Formula; Functional; Remark; Electronic reaction energy [eV]; Reaction free energy with each gas at 1 bar (200 °C) [eV]; Reaction free energy with each gas at 1 bar (300 °C) [eV]; Reaction free energy with each gas at 1 bar (400 °C) [eV]
reaction NiCp2(g) + H2(g) → Ni(s) + 2 CpH(g); optB88-vdW//rev-vdW-DF2; this method missed its lab check, putting depositions too far uphill; -0.92; -0.90; -0.93; -0.94
reaction of WCl6(g) with 3 H2(g) to give W(s) and 6 HCl(g); RPBE//rev-vdW-DF2; this method missed its lab check, putting depositions too far uphill; 0.75; -0.82; -1.15; -1.47
reaction 5 TiCpCl3(g) + 27/2 Si2Cl6(g) + 5/2 H2(g) → Ti5Si3(s) + 24 SiCl4(g) + 5 CpH(g); optB88-vdW//rev-vdW-DF2; this method missed its lab check, putting depositions too far uphill; 7.23; 2.87; 2.04; 1.27
reaction Pt(CH3)2(CO)2(g) + 2 (CH3)2NNH2(g) → Pt(s) + 2 CH3NCH2(g) + 2 HCN(g) + 2 CO(g) + 5 H2(g); RPBE//rev-vdW-DF2; this method missed its lab check, putting depositions too far uphill; 4.52; -1.94; -3.01; -4.08